First-principles data

Within HISS, a (010)-oriented Cd1 Pb2 S2 Se1 surface [#1] (8.4 Å thin film) is found to have a calculated band gap of 2.0 eV.
Within HISS+SOC, Pt1 Rb2 Te2 [#71] is found to have a calculated band gap of 1.8 eV.
a (11-20)-oriented Al1 Cl1 Hg1 S1 surface [#156] (3.6 Å thin film) was studied in GW (G0W0 from r2SCAN), where its calculated band gap equals 6.2 eV.
Within HSE06, a (11-20)-oriented Al6 Cu3 Mn1 surface [#156] (6.1 Å thin film) is found to have a calculated band gap of 0.0 eV.
Within HISS, PbCdZn2Se4 [I-4] is found to have a calculated band gap of 1.8 eV.
Ba2Zn2Se3S [Pm] was studied in DSH, where its calculated band gap equals 3.7 eV.
Within HISS, a (110)-oriented K3 Nb1 O2 S2 surface [#42] (13.7 Å thin film) is found to have a calculated band gap of 4.3 eV.
Within HSE06, alpha-CaAlF5 [#15] is found to have a calculated band gap of 9.5 eV.
Al1 Ga4 In1 [#12] was studied in HSE06, where its calculated band gap equals 0.0 eV.
Within r2SCAN, As2 Ga1 In1 [#123] is found to have a calculated band gap of 0.0 eV. When Ga0.5In0.5As (alloy) is measured, the band gap is 0.8 eV (polycrystal, 100 K, direct, n = 5e16 to 2.5e18 cm-3, photoconductivity).
a (010)-oriented Mg1 Se4 Te1 Zn4 surface [#44] (6.1 Å thin film) was studied in HSE06, where its calculated band gap equals 2.4 eV.
Within HSEsol, a (100)-cut slab of Cu1 Ga1 Ir1 Zn1 (thickness ≈ 10 Å, Li substituted for the outermost Cu) is found to have a calculated band gap of 0.0 eV.
Within HSE06, Ni5Ag3 [Cmmm] is found to have a calculated band gap of 0.0 eV.
TaCo5 [Cmmm] was studied in HSE06, where its calculated band gap equals 0.0 eV.
The (0001) surface of Nb2Mo3 [R-3m] (9.2 Å film) was studied in HSE06, where its calculated band gap equals 0.0 eV.
Within HSE06, a (100)-oriented Rh1 Sc1 Si3 surface [#65] (7.8 Å thin film) is found to have a calculated band gap of 0.0 eV.